First-principles data

## HfZr6In (Cmmm), Cmmm order
DFT (r2SCAN) results
near-Fermi-level density of states (DOS, window half-width ≈ 0.4 eV): 1.135 states/eV per atom
relative energy E_rel (reference: P4/mmm ordering): 10.97 meV per atom

## Pd3Te8 (R-3), +0.8% uniaxial strain along [0001]
rSCAN results
near-Fermi-level density of states (DOS, window half-width ≈ 0.4 eV): 0.513 states/eV per atom

## Fe2Ru9Cu (P4/mmm), +1.5% biaxial strain in the (001) plane
DFT (r2SCAN) results
remark: doubtful
near-Fermi-level density of states (DOS, window half-width ≈ 0.4 eV): 0.998 states/eV per atom
spin polarization near E_F: -6.48 %
maximum local spin moment: 2.739 μ_B
strain energy: 5.890 meV per atom
average in-plane stress (tensile positive): 4.602 GPa

## Cu2ZnGeSTe3 (Amm2)
DFT-PBEsol results
near-Fermi-level density of states (DOS, window half-width ≈ 0.4 eV): 0.344 states/eV per atom

## Nb6Ti7 (R-3m), on the lattice of Nb6Mn7
DFT-PBEsol results
near-Fermi-level density of states (DOS, window half-width ≈ 0.4 eV): 0.948 states/eV per atom

## VFeAs2 (Pmc21), spins up-up-down-down
hybrid DFT (HSE06) results
near-Fermi-level density of states (DOS, window half-width ≈ 0.4 eV): 0.289 states/eV per atom
maximum local spin moment: 2.596 μ_B

## TiNi3Ge2 (P63/mmc)
DFT (r2SCAN) results
near-Fermi-level density of states (DOS, window half-width ≈ 0.4 eV): 0.682 states/eV per atom

## FeB2 (P6/mmm)
DFT-PBEsol results
near-Fermi-level density of states (DOS, window half-width ≈ 0.4 eV): 0.655 states/eV per atom
spin polarization near E_F: -37.98 %
maximum local spin moment: 0.598 μ_B

## Zr8Co3Cu (C222)
vdW-DF2 results
near-Fermi-level density of states (DOS, window half-width ≈ 0.4 eV): 1.362 states/eV per atom

## MgPdGa (P21/c)
rev-vdW-DF2 results
near-Fermi-level density of states (DOS, window half-width ≈ 0.4 eV): 0.288 states/eV per atom

## Fe6CoRh (P-4m2)
DFT (r2SCAN) results
near-Fermi-level density of states (DOS, window half-width ≈ 0.4 eV): 0.536 states/eV per atom
spin polarization near E_F: -38.24 %
maximum local spin moment: 2.835 μ_B

## Pd5Ge (C2/m)
DFT (r2SCAN) results
near-Fermi-level density of states (DOS, window half-width ≈ 0.4 eV): 0.668 states/eV per atom

## Pu2C3-type Y2C3, +2.4% uniaxial strain along [001], other dimensions held
TM results
near-Fermi-level density of states (DOS, window half-width ≈ 0.4 eV): 0.350 states/eV per atom

## W4Cr9 (R-3m), -2.4% biaxial strain in the (0001) plane
DFT-PBEsol results
near-Fermi-level density of states (DOS, window half-width ≈ 0.4 eV): 1.089 states/eV per atom
strain energy: 24.99 meV per atom
average in-plane stress (tensile positive): -13.54 GPa

## Sr2PdLiAs2 (Pmma)
DFT-PBEsol results
near-Fermi-level density of states (DOS, window half-width ≈ 0.4 eV): 0.345 states/eV per atom

## La2CuO4 (Cmce), -3% biaxial strain in the (001) plane
DFT-PBEsol results
near-Fermi-level density of states (DOS, window half-width ≈ 0.4 eV): 0.176 states/eV per atom
strain energy: 17.48 meV per atom
average in-plane stress (tensile positive): -6.964 GPa